We ran ωB97M-V//r²SCAN+rVV10 on the etch step (*Si)2SiCl2 + HCl(g) → (*Si)SiCl3 + *SiH (HCl breaking the Si-Si back bond; once the site has reacted with 1 HCl) on Si(100)-(2×1), with one H on each dimer atom (1.18 nm² cell) (remark: not checked against measurements) and found that its binding energy of the reactant on the surface before reaction (negative if bound) is -0.16 eV and its energy of reaction at the most stable site found, referenced to the separated reactants is -0.67 eV.